| Crystal | Case | Method | Remark | out-of-plane IR intensity per cell [km/mol] |
|---|---|---|---|---|
| Q³ α-cristobalite SiO$_2$(101) surface (4.9 SiOH nm⁻²) | band of the symmetric N-C stretch of CH3 bonded to N (3 modes per cell) at the reacting site after the step La-O-H* + Hf(NMe2)4 → La-O-Hf(NMe2)3* + HNMe2 (earlier: LaCp3 binds at O-H and loses Cp as CpH, then H2O replaces the grafted group's Cp with OH, releasing CpH (twice)), cell area 1.6 nm² | DFT (PBEsol) | not checked against measurements; another conformer than in r2SCAN+rVV10; other bonds also changed, which the equation doesn't show; the product may have lower forms | 46 |